Computed values

[HSE06 ΔSCF on r²SCAN geometries] amorphous InGaZnO4 (cooled at 3 K/ps), Zn atom (with a share of the trapped electrons; neighbours O at 1.95, 1.95 and 2.04 Å; nearest metal Zn at 2.51 Å; 1.44 Å from the defect) at an O vacancy (charge 0; the missing O was bonded to 1 In, 1 Ga and 2 Zn; nearest metals Zn at 1.4 Å, Zn at 1.7 Å, In at 2.3 Å, Ga at 2.7 Å and Ga at 3.1 Å) (remark: not checked against measurements; a learned potential made the glass; includes a lasting rearrangement of the glass): core-level Zn 2p binding-energy shift (relative to its element's mean in the defect-free film) = -0.34 eV
[rev-vdW-DF2] one Ag adatom on H-terminated Ru(0001) with H in every fcc hollow (remark: the same calculation in r2SCAN+rVV10 missed its lab check on metal adatoms): adsorption energy from the free atom (negative if bound) = -1.719 eV
[r²SCAN ΔSCF on r²SCAN+rVV10 geometries] SiO2 (amorphous, 4.1 surface OH per nm²), Si atom (in Cl4Si2; bonded to 3 Cl and Si) of the adsorbed product of the step O-H* + O-Si(SiCl3)Cl2* → (O)2Si(SiCl3)Cl* + HCl (earlier: Si2Cl6 binds at O-H and loses Cl as HCl; SiCl3 = trichlorosilyl), adsorbed at an areal density of 0.69/nm² (remark: not checked against measurements; one small patch, and a learned potential made the glass; the surface is metastable, as it has a lower form; the product may have lower forms): core-level Si 2p3/2 binding-energy shift (relative to Si bonded to 3 Cl and Si in gaseous Si2Cl6) = -0.76 eV, initial-state part of the Si 2p3/2 shift (relative to Si bonded to 3 Cl and Si in gaseous Si2Cl6) = -0.22 eV, final-state (screening) part of the Si 2p3/2 shift (relative to Si bonded to 3 Cl and Si in gaseous Si2Cl6) = -0.54 eV
[PBEsol ΔSCF on r²SCAN+rVV10 geometries] clean α-Al2O3(0001) surface, Cl atom (in Cl3Hf; bonded to Hf) of the adsorbed product of the step HfCl4 → HfCl3* + Cl*, adsorbed at an areal density of 0.73/nm² (remark: not checked against measurements; the product may have lower forms): core-level Cl 2p3/2 binding-energy shift (relative to Cl bonded to Hf in gaseous HfCl4) = -2.64 eV
[HSE06 at r²SCAN's lattice] monoclinic hafnium dioxide [P21/c], N_i-Si_Hf pair, charge -1, at a 4-fold site of O, C1 symmetry, local vibrational mode: the 3rd highest of 4, mainly a stretch of O-Si (remark: its lab check passed, but had no case like this): harmonic wavenumber = 902 cm-1
[HSE06 on r²SCAN geometries] Si [Fd-3m], coherent twin boundary on (111), repeated every 34 Å (remark: not checked against measurements): calculated band gap without the fault = 1.139 eV
[rev-vdW-DF2] surface step Si2H6* + Br* → SiH3SiH2* + HBr* on an Mo(110) slab carrying 5.3 preadsorbed Br atoms per nm², in-plane cell area 1.12 nm² (remark: not checked against measurements; an adsorbed state may be short-lived; only a state on top of the layer, and a chemisorbed one may have been missed; it may split as it lands; the layer rearranges into a higher form than its reference, and a lower one may exist): reaction energy (each species adsorbed separately) = -0.03 eV